First-principles data

formula & symmetry & method & result \\
\hline
rhombohedral Ag$_{3}$F$_{6}$In & R-3c, #167 & r2SCAN & m$_{h}$* (ab plane) 14 m₀; hole effective mass along [001] 22 m₀ \\
Na2Ga2O2SeS & Pm & r2SCAN & m$_{h}$* (∥ b) 0.27 m₀; hole effective mass at 6° from the a axis 5.9 m₀; hole effective mass at 6° from the c* axis 8.9 m₀ \\
alpha-Cr$_{2}$K$_{2}$O$_{7}$ & - & r2SCAN & hole mass 2° off the bc-plane normal 16 m₀ \\
rhombohedral BaMo$_{2}$O$_{8}$Rb$_{2}$ & R-3m, #166 & r2SCAN & m$_{h}$* (ab plane) 5.0 m₀; hole effective mass along [001] 37 m₀ \\